First-principles data

Task: estimate the PET-MAD-S 1.6 (machine-learned potential) result for CsPH2 (Imm2).
Answer: lowest zone-center optical phonon frequency (negative if imaginary) 89.19 cm⁻¹

Q: What does DFT-PBEsol give for B2PAs (I-42d) (-4.5% uniaxial strain along [110])?
A: The lowest zone-center optical phonon frequency (negative if imaginary) is 211.4 cm⁻¹.